| Compound | Space group | System | Method | Remark | Result |
|---|---|---|---|---|---|
| monoclinic SrTa₂O₆ | C2/m | - | r²SCAN | - | wavenumber of the lowest-lying optical phonon at the Brillouin zone centre (negative if imaginary) 105.8 cm-1; average high-frequency dielectric constant 3.613; n_avg (long-wavelength limit, mean over directions) 1.901 |
| Y2MnCo2 | Immm | - | HSE | doubtful; without LO-TO splitting | highest Γ-point phonon frequency 241 cm-1 |
| Hf4NiZn | Cmmm | on the lattice of Hf4PdZn | r²SCAN | - | wavenumber of the lowest-lying optical phonon at the Brillouin zone centre (negative if imaginary) 13.60 cm-1 |
| InGaAl2P4 | P-42m | - | GGA-PBEsol | - | average volume per atom 21.5 Å³/atom |
| triclinic RbSnScF₆ | P1 | - | GGA-PBEsol | - | formation enthalpy -3.13 eV atom⁻¹ |
| orthorhombic Sm₂ZnAl | Cmmm | - | DFT-LDA | - | calculated electronic band gap 0.00 eV |
| monoclinic Au₂CS₃ | P2₁/m | - | HSE06+D3(BJ) | - | calculated lowest direct bandgap 1.085 eV |
| BaCa5Sr2Ta4O18 | P-6 | - | GGA-PBEsol | - | CBM effective mass 1.51 mₑ |
| orthorhombic Ti₂CdN | Cmcm | lattice parameters set to Zr₂CdN values | r²SCAN | - | wavenumber of the lowest-lying optical phonon at the Brillouin zone centre (negative if imaginary) 37.44 cm-1 |
| tetragonal Zr₄PdAu | P4/mmm | - | GGA-PBEsol | - | bulk modulus B 134 GPa |
| PdAuAgIn2 | P3m1 | - | DFT-LDA | - | formation enthalpy -0.19 eV atom⁻¹ |
| NiS | R-3m | - | HSE | - | average DOS within approximately ±0.2 eV of the Fermi level 0.505 states/eV per atom; average band velocity magnitude at EF 5.606 10⁵ m/s |